crystal, functional, remark, result
AlN(11−20) covered by Ag(111), r²SCAN+rVV10 with HSE06 band edges, -, n-type SBH 2.93 eV
YPd3/Si(001) interface, r²SCAN with HSE06 band edges, this method failed its lab check, n-type SBH 0.55 eV; p-type SBH 0.57 eV
Ti/SiGe(001) interface, r²SCAN with HSE06 band edges, -, n-type SBH 0.39 eV; p-type SBH 0.64 eV
NiAl/Si(001) interface, r²SCAN with HSE06 band edges, this method failed its lab check, n-type SBH 0.47 eV; p-type SBH 0.64 eV
Cu6Sn5(100)/ZnSe(110) contact, r²SCAN+rVV10 with HSE06 band edges, this method failed a lab check: a barrier's change between two metals on one substrate, n-type SBH 0.81 eV; p-type SBH 1.53 eV
GaN–a-Y0.7Ta0.3O1.8 interface, r²SCAN with hybrid band edges, a learned potential made the glass; this method failed a lab check: barrier for electrons, barrier height for electrons going from GaN to Y0.7Ta0.3O1.8 1.446 eV
Ti2AlN(0001)/hexagonal MoS2(0001) contact, r²SCAN+rVV10 with HSE06 band edges, this method failed a lab check: a barrier's change between two metals on one substrate, n-type SBH 0.77 eV; p-type SBH 0.68 eV
Bi(01-12)/YN(100) contact, r²SCAN+rVV10 with HSE06 band edges, this method failed a lab check: a barrier's change between two metals on one substrate, n-type SBH 0.30 eV; p-type SBH 0.76 eV
NiSi(101)/Si(111) contact, r2SCAN meta-GGA, an idealized interface; this method failed its lab check, "n-type SBH 0.39 eV; Schottky barrier height to p-type material, φ_Bp 0.39 eV"
Nb2B3(010)/NaMgAs(001) contact, r²SCAN+rVV10 with HSE06 band edges, this method failed a lab check: a barrier's change between two metals on one substrate, n-type SBH -0.19 eV; p-type SBH 1.95 eV
TaP(101)/ZnSnSb2(110) contact, r²SCAN+rVV10 with HSE06 band edges, this method failed a lab check: a barrier's change between two metals on one substrate, n-type SBH 0.23 eV; p-type SBH 0.13 eV
Pd(001) on YAlO3(100) (orthorhombic perovskite structure), r²SCAN+rVV10 with HSE06 band edges, -, n-type SBH 3.90 eV